DFT results

We ran LDA on LaAuSn (P6_3mc) (remark: doubtful: the average over energy may be far from the value at the Fermi level itself, and can even change the other way) and found that its density of states within about 0.2 eV of the Fermi energy is 0.219 states/eV per atom.